First-principles data

With PBE+D3(BJ), we obtain for TiAlO3 (space group P3m1) an energy of formation of -2.83 eV per atom.
With r2SCAN, we obtain for SnWO4 (space group P4/mmm) (remark: doubtful: it includes the strain energy of another functional's geometry) an energy of formation of -1.70 eV per atom. When SnWO4 (phase not stated) is measured, the formation enthalpy is -1163 kJ/mol, or -2.009 eV/atom (298 K).
With rVV10, we obtain for Pb2NbScF6 (space group Amm2) an energy of formation of -2.45 eV per atom.
With PBE, we obtain for Hf2ZrBa3O9 (space group P4/mmm) an energy of formation of -3.38 eV per atom.
With rev-vdW-DF2, we obtain for Cd4SSeTe2 (space group Pm) an energy of formation of -0.39 eV per atom.
With PBEsol, we obtain for TiNbSe4 (space group Pmn21) an energy of formation of -0.86 eV per atom.
Calculations on GaAl3O6 (space group R3) with PBEsol+D3(BJ) yield an energy of formation of -2.98 eV per atom.
Calculations on MoW2S6O3 (space group Cmmm) with PBEsol yield an energy of formation of -0.75 eV per atom.